Calculations on the reaction CH3CH2I* → CH2CH2I* + H* on Ru(0001) precovered with 1.9 (MeCp) per nm² (1.59 nm² cell) with r²SCAN+rVV10//rev-vdW-DF2 (remark: not checked against measurements; an adsorbed state may be short-lived) yield a surface reaction energy ΔE, each adsorbate in its own cell of 0.02 eV.